Simulation summary

(Sc,V)-codoped Hf0.5Zr0.5O2 in the non-polar Pbcn phase, with Sc on 9.38% and V on 9.38% of cation sites, no applied stress, one SQS realization with cell contents Hf13Zr13Sc3V3O64; r²SCAN+rVV10; CN_eff(V): 4.8; average bond distance of V to its bonded neighbors: 1.837 Å; CN_eff(O): 2.7; average bond distance of O to its bonded neighbors: 2.038 Å